* Hf3Ca on top of a-Al2O3: r²SCAN (remark: a learned potential made the glass) metal work function after separation from the dielectric 2.699 eV, unrelaxed work of separation 2.800 J m-2
* LaAlxSc1−xO3 (x = 0.75)/KxNa1−xTaO3 (x = 0.5) interface (substrate: LaAl0.75Sc0.25O3(001)): a dielectric-dependent hybrid + spin-orbit coupling (remark: this method failed a lab check: barrier for electrons) CBO (K0.5Na0.5TaO3 − LaAl0.75Sc0.25O3) -2.011 eV
* Te_Si at the C54-TiSi2(010)/Si(001) interface, 2D concentration of 1.35×10¹⁴ atoms per cm²: HSE (remark: a nearly equal site gives another shift; an idealized interface; the same calculation in r2SCAN failed its lab check) n-type Schottky barrier ΦBn 0.36 eV, valence-band Schottky barrier 0.79 eV
* tetragonal silver indium sulfide (110)/cubic copper(I) bromide (110) heterostructure: r2SCAN+rVV10 with HSE06 band edges (remark: not checked against measurements) VBO (AgInS2 − CuBr) -0.50 eV, CBO (AgInS2 − CuBr) -1.24 eV
* cubic lutetium oxide (110) with a fluorite-type praseodymium dihydride (111) overlayer: r2SCAN+rVV10 d_min (film–substrate) 2.11 angstrom, interface dipole potential step ΔV 1.14 eV
* I4/mmm Ba3In2O6(001) on P42/nmc ZrO2(001): r2SCAN+rVV10 with HSE06 band edges VBO (Ba3In2O6 − ZrO2) 1.63 eV, CBO (Ba3In2O6 − ZrO2) -1.95 eV
* Ir(001) on HfO2(−111) (baddeleyite structure): r2SCAN+rVV10 with HSE06 band edges Schottky barrier to the conduction band 2.69 eV
* orthorhombic dicobalt silicide (100) deposited on triclinic CaGe2O5 (10-1): r2SCAN+rVV10 with HSE06 band edges (remark: this method failed a lab check: a barrier's change between two metals on one substrate) Schottky barrier to the conduction band 1.83 eV, Schottky barrier to the valence band 2.84 eV